DFT results

We ran r2SCAN+rVV10 on O2 adsorbed on bare α-Al2O3(0001) (coverage 0.73 per nm², intact) and found that its surface preparation energy (distortion to the adsorption geometry) is 0.05 eV, its energy cost of distorting the adsorbate from its free geometry to its adsorbed geometry is 0.00 eV, its interaction energy of adsorbate and substrate frozen in their adsorbed geometries is -0.37 eV, its nonlocal vdW term of the adsorption energy is -0.10 eV, its zero-point energy change upon adsorption (ΔZPE) is 0.03 eV and its highest harmonic vibrational frequency of the adsorbate is 1577 1/cm. We ran r2SCAN+rVV10 on SnCl4 adsorbed on the clean, buckled-dimer Ge(100)-p(2×2) surface (coverage 0.78 × 10¹⁴ cm⁻², molecular state) (remark: partly dissociated, with a bond stretched by over 18%; the gap nearly closes, so it's sensitive to the cell and method; at best metastable, as a reacted form is lower in r2SCAN+rVV10) and found that its surface preparation energy (distortion to the adsorption geometry) is 1.17 eV, its energy cost of distorting the adsorbate from its free geometry to its adsorbed geometry is 5.30 eV, its interaction energy of adsorbate and substrate frozen in their adsorbed geometries is -9.40 eV, its nonlocal vdW term of the adsorption energy is -0.53 eV, its zero-point energy change upon adsorption (ΔZPE) is -0.01 eV and its highest harmonic vibrational frequency of the adsorbate is 293 1/cm. When SiH3Cl adsorbed on the clean anatase TiO2(101) surface (coverage 0.86 × 10¹⁴ cm⁻², molecular state) is calculated with r2SCAN+rVV10 (remark: at best metastable, as a reacted form is lower in r2SCAN+rVV10), the surface preparation energy (distortion to the adsorption geometry) is 0.04 eV, the energy cost of distorting the adsorbate from its free geometry to its adsorbed geometry is 0.01 eV, the interaction energy of adsorbate and substrate frozen in their adsorbed geometries is -0.62 eV, the nonlocal vdW term of the adsorption energy is -0.25 eV, the zero-point energy change upon adsorption (ΔZPE) is 0.03 eV and the highest harmonic vibrational frequency of the adsorbate is 2293 1/cm. When bis(N,N'-diisopropylacetamidinato)manganese adsorbed on bare Cu(111) (coverage 0.67 × 10¹⁴ cm⁻², molecular state) is calculated with r2SCAN+rVV10 (remark: partly dissociated, with a bond stretched by over 18%), the surface preparation energy (distortion to the adsorption geometry) is 0.26 eV, the energy cost of distorting the adsorbate from its free geometry to its adsorbed geometry is 2.87 eV, the interaction energy of adsorbate and substrate frozen in their adsorbed geometries is -5.07 eV and the nonlocal vdW term of the adsorption energy is -1.55 eV. We ran r2SCAN+rVV10 on H2O adsorbed on bare β-Si3N4(10-10) (coverage 0.76 per nm², intact) and found that its surface preparation energy (distortion to the adsorption geometry) is 0.30 eV, its energy cost of distorting the adsorbate from its free geometry to its adsorbed geometry is 0.04 eV, its interaction energy of adsorbate and substrate frozen in their adsorbed geometries is -1.84 eV, its nonlocal vdW term of the adsorption energy is -0.10 eV, its zero-point energy change upon adsorption (ΔZPE) is 0.11 eV and its highest harmonic vibrational frequency of the adsorbate is 3770 1/cm. When SiH3(NiPr2) on fluorinated monoclinic ZrO2(-111) with 18.0 F/nm² (coverage 0.75 × 10¹⁴ cm⁻², molecular state) is calculated with r2SCAN+rVV10 (remark: the surface is metastable, as it has a lower form; a bond of the surface opens), the surface preparation energy (distortion to the adsorption geometry) is 0.27 eV, the energy cost of distorting the adsorbate from its free geometry to its adsorbed geometry is 0.11 eV, the interaction energy of adsorbate and substrate frozen in their adsorbed geometries is -1.26 eV and the nonlocal vdW term of the adsorption energy is -0.45 eV. We ran r2SCAN+rVV10 on Si(100)-(2×1) with one OH and one H on each dimer (OH all on the same side of the row) and adsorbed SiI4 (coverage 0.85 × 10¹⁴ cm⁻², molecular state) and found that its surface preparation energy (distortion to the adsorption geometry) is 0.07 eV, its energy cost of distorting the adsorbate from its free geometry to its adsorbed geometry is 0.01 eV, its interaction energy of adsorbate and substrate frozen in their adsorbed geometries is -0.71 eV, its nonlocal vdW term of the adsorption energy is -0.41 eV, its zero-point energy change upon adsorption (ΔZPE) is 0.01 eV and its highest harmonic vibrational frequency of the adsorbate is 404 1/cm. We ran r2SCAN+rVV10 on TiF4 adsorbed on silanol-terminated α-cristobalite SiO2(101), 4.9 single (non-geminal) silanols per nm² (coverage 0.61 × 10¹⁴ cm⁻², molecular state) and found that its surface preparation energy (distortion to the adsorption geometry) is 0.38 eV, its energy cost of distorting the adsorbate from its free geometry to its adsorbed geometry is 0.77 eV, its interaction energy of adsorbate and substrate frozen in their adsorbed geometries is -2.24 eV, its nonlocal vdW term of the adsorption energy is -0.21 eV, its zero-point energy change upon adsorption (ΔZPE) is 0.03 eV and its highest harmonic vibrational frequency of the adsorbate is 757 1/cm. When SiHCl3/Ni(111), clean surface (coverage 1.20 × 10¹⁴ cm⁻², molecular state) is calculated with r2SCAN+rVV10 (remark: at best metastable, as a reacted form is lower in r2SCAN+rVV10), the surface preparation energy (distortion to the adsorption geometry) is 0.01 eV, the energy cost of distorting the adsorbate from its free geometry to its adsorbed geometry is 0.00 eV, the interaction energy of adsorbate and substrate frozen in their adsorbed geometries is -0.57 eV, the nonlocal vdW term of the adsorption energy is -0.41 eV, the zero-point energy change upon adsorption (ΔZPE) is 0.00 eV and the highest harmonic vibrational frequency of the adsorbate is 2297 1/cm. We ran r2SCAN+rVV10 on PH3 adsorbed on hydroxylated monoclinic HfO2(-111), with 2.3 terminal OH, 2.3 bridging OH and 2.3 H2O per nm² (coverage 0.76 per nm², intact) and found that its surface preparation energy (distortion to the adsorption geometry) is 0.11 eV, its energy cost of distorting the adsorbate from its free geometry to its adsorbed geometry is 0.04 eV, its interaction energy of adsorbate and substrate frozen in their adsorbed geometries is -0.82 eV, its nonlocal vdW term of the adsorption energy is -0.22 eV, its zero-point energy change upon adsorption (ΔZPE) is 0.08 eV and its highest harmonic vibrational frequency of the adsorbate is 2464 1/cm. We ran r2SCAN+rVV10 on atomic N adsorbed on bare wurtzite ZnO(10-10) (coverage 0.75 per nm²) (remark: a bond of the surface opens) and found that its surface preparation energy (distortion to the adsorption geometry) is 4.04 eV, its interaction energy of adsorbate and substrate frozen in their adsorbed geometries is -5.90 eV, its nonlocal vdW term of the adsorption energy is -0.09 eV, its zero-point energy change upon adsorption (ΔZPE) is 0.10 eV and its highest harmonic vibrational frequency of the adsorbate is 1125 1/cm. When H2O adsorbed on a bare ZrN(100) slab (coverage 0.73 × 10¹⁴ cm⁻², molecular state) is calculated with r2SCAN+rVV10 (remark: the program warned about an electronic state), the surface preparation energy (distortion to the adsorption geometry) is 0.03 eV, the energy cost of distorting the adsorbate from its free geometry to its adsorbed geometry is 0.00 eV, the interaction energy of adsorbate and substrate frozen in their adsorbed geometries is -0.84 eV, the nonlocal vdW term of the adsorption energy is -0.13 eV, the zero-point energy change upon adsorption (ΔZPE) is 0.07 eV and the highest harmonic vibrational frequency of the adsorbate is 3709 1/cm.